DFT results

## AuPt₂Ti₃ (P4/mmm, No. 123)
WC results
calculated energy band gap: 0.0 eV

## C₂CdN₂Se₂ (C2/c, No. 15)
WC results
calculated energy band gap: 2.3 eV

## GePb₅Sn₄ (I4̄m2, No. 119), at 4 GPa
HISS+SOC results
calculated energy band gap: 0.0 eV

## barium gallate (BaGa₂O₄) (Ama2, No. 40)
DD-RSH-CAM results
calculated energy band gap: 6.8 eV

## Li7O2Cl3 (I4/mmm)
DD-RSH-CAM results
calculated energy band gap: 8.6 eV

## CN₃Nb₄ (P2/m, No. 10)
HSE06 results
calculated energy band gap: 0.0 eV

## As₂Ba₂CuNi (P6̄m2, No. 187)
HSE06 results
calculated energy band gap: 0.0 eV

## MnPbY (P6₃/mmc, No. 194), on the lattice of ScMnPb
HISS results
calculated energy band gap: 0.0 eV